First-principles data

orthorhombic InGaB₂P₄ (space group Amm2, no. 38) / HISS / incompressibility: 119 GPa
tetragonal Sc₃RhZn₂ (space group P4/mmm, no. 123) / DFT (PBEsol) / incompressibility: 100 GPa
cubic Co₄Hf₃Ga (space group Im-3m, no. 229) / DFT (PBEsol) / incompressibility: 172 GPa
monoclinic MoW₂N₃ (space group Cm, no. 8) / PET-MAD-S 1.6 (machine-learned potential) / incompressibility: 321 GPa
monoclinic hafnium zirconate (HfZrO₄) (space group P2/c, no. 13) / DFT (PBEsol) / incompressibility: 190 GPa
orthorhombic VRuNiAu (space group Pmmm, no. 47) / PET-OMat-S (machine-learned potential) / incompressibility: 204 GPa
Ir5Cu (space group P4/mmm) / SevenNet-l3i5 (machine-learned potential) / incompressibility: 304 GPa
orthorhombic Zr₂Zn₂Sn (space group Cmmm, no. 65) / PET-OMat-S (machine-learned potential) / incompressibility: 98 GPa
HfZr2Pd (space group P4/mmm) / DFT (PBEsol) / incompressibility: 126 GPa
orthorhombic CaIrZn (space group Imma, no. 74) / PET-OMAD-S (machine-learned potential) / incompressibility: 113 GPa
PbB2ZrS3O3 (space group P1) / DFT (PBEsol) / incompressibility: 41 GPa
cubic RbKSe (space group F-43m, no. 216) / DFT-LDA / incompressibility: 20 GPa
monoclinic InGaAl₂P₂Sb₂ (space group Pm, no. 6) / PET-MAD-S 1.6 (machine-learned potential) / incompressibility: 59 GPa
tetragonal Pt₂CuAl (space group I4/mmm, no. 139) / PET-MAD-S 1.6 (machine-learned potential) / incompressibility: 192 GPa
monoclinic ZnWS₄ (space group C2/c, no. 15) / r²SCAN+rVV10 / incompressibility: 34 GPa
tetragonal Sc₅Co₄Ni (space group P4/mmm, no. 123) / SevenNet-l3i5 (machine-learned potential) / incompressibility: 117 GPa
trigonal Co₂Zn₂Si (space group P-3m1, no. 164) / MACE-MPA-0 (machine-learned potential) / incompressibility: 143 GPa
orthorhombic Ir₂CoCuAl₄ (space group C222, no. 21) / PET-OMat-S (machine-learned potential) / incompressibility: 173 GPa
tetragonal In₃P₂Sb (space group P-4m2, no. 115) / DFT (PBEsol) / incompressibility: 57 GPa
cubic Ba₂FeInO₆ (space group Fm-3m, no. 225) / HSE06 hybrid DFT (remark: not the ground state) / incompressibility: 144 GPa
ZrAuCu4 (space group P6/mmm) / DFT (PBEsol) / incompressibility: 153 GPa
orthorhombic NiCu₅Sn₂ (space group Amm2, no. 38) / DFT (PBEsol) / incompressibility: 140 GPa
tetragonal K₂Ba₂AsP (space group P-4m2, no. 115) / DFT (PBEsol) / incompressibility: 25 GPa
tetragonal MoNi₃Al₂ (space group P4/mmm, no. 123) / DFT (PBEsol) / incompressibility: 200 GPa